Calculated properties

Ga4B3P7 (space group Cm) (ε_[001] = +3%, uniaxial) was studied in GLLB-SC, where its m_e* equals 0.33 m0.
ordered Al0.5In0.5P0.5As0.5 (space group R3m) (under biaxial strain of +1.6% in the (11-20) plane, other dimensions fixed) was studied in DFT-LDA, where its computed direct band gap equals 0.567 eV.